We ran PBEsol on r2SCAN+rVV10 geometries on wz-AlN with V_N at the 180° DW on (10-10) (zigzag inversion domain boundary IDB*, -2% biaxial strain in the basal plane, charge state +1, one defect per 92 Å² of wall area, wall kept planar as it moves) (remark: not checked against measurements) and found that its barrier for the same area of wall without the defect is 3.561 eV. We ran rev-vdW-DF2//r2SCAN+rVV10 on the reaction Ru(C6H6)(chd) → C12H13Ru* + H* (by C-H scission; Ru(C6H6)(chd) = (benzene)(1,3-cyclohexadiene)ruthenium) at a full inhibitor layer of butanethiol (bound by BuSH → C4H9S* + ½ H2; 5.7 per nm²), less one molecule per cell, on clean Ru(0001) (supercell area of 1.57 nm²) (remark: not checked against measurements) and found that its reaction energy (from the separated reactants to the adsorbed products) is 0.41 eV.